Calculated properties

m-Hf0.5Zr0.5O2 (111) slab in vacuum (P21/c, 5 cation layers), Hf and Zr in alternate planes, at +3% biaxial strain, bare by r2SCAN+rVV10 (remark: not checked against measurements) -> mean metal–ligand bond distance ⟨d⟩ in metal layer 1 numbered from the surface and averaged over the two faces 2.103 Å, mean metal–ligand bond distance ⟨d⟩ in metal layer 2 numbered from the surface and averaged over the two faces 2.147 Å, mean metal–ligand bond distance ⟨d⟩ in metal layer 3 numbered from the surface and averaged over the two faces 2.147 Å